When HCl adsorbed on W(110), with half a layer of O in threefold hollows (2×1) (coverage 0.88 per nm², intact) is calculated with r²SCAN+rVV10 (remark: at best metastable, as a reacted form is lower in r2SCAN+rVV10), the shortest bond from adsorbate Cl to surface W is 3.22 Å, the shortest hydrogen bond (Cl-H···O, from the adsorbate's H to the acceptor) is 1.92 Å and the largest change in Cl-H bond length on adsorption is 0.022 Å.